{"compound": "a shorted capacitor of polar (Pca21) Hf0.5Zr0.5O2 (001) on Ti-ended TiN(111) and under RuAl(110)", "system": "8 cation planes thick, ordered alloy, rock-salt TiN and CsCl-type RuAl strained to fit the film, abrupt single-domain model, polarization counted from cubic fluorite, polarized away from the top interface, at the interface that the polarization points away from", "method": "r2SCAN+rVV10", "remark": "not checked against measurements; the film became distorted at an interface", "areal density of contacts between oxygen in the film and aluminum in the electrode [per nm²]": 7.6, "shortest distance from a film oxygen atom to an electrode aluminum atom [Å]": 1.83, "mean contact distance d(O_film–Al_electrode) [Å]": 1.87, "areal density of contacts between oxygen in the film and ruthenium in the electrode [per nm²]": 11.4, "shortest distance from a film oxygen atom to an electrode ruthenium atom [Å]": 2.13, "mean contact distance d(O_film–Ru_electrode) [Å]": 2.23}
{"compound": "a shorted capacitor of polar (Pca21) Hf0.5Zr0.5O2 (001) between RuAl(110) electrodes", "system": "8 cation planes thick, ordered alloy, CsCl-type RuAl strained to fit the film, abrupt single-domain model, polarization counted from cubic fluorite, with 1/2 F added for each outermost cation at its top interface, polarized toward the top interface, at the interface that the polarization points away from", "method": "r2SCAN+rVV10", "remark": "not checked against measurements", "areal density of contacts between oxygen in the film and aluminum in the electrode [per nm²]": 7.6, "shortest distance from a film oxygen atom to an electrode aluminum atom [Å]": 1.82, "mean contact distance d(O_film–Al_electrode) [Å]": 1.86, "areal density of contacts between oxygen in the film and ruthenium in the electrode [per nm²]": 11.4, "shortest distance from a film oxygen atom to an electrode ruthenium atom [Å]": 2.14, "mean contact distance d(O_film–Ru_electrode) [Å]": 2.22}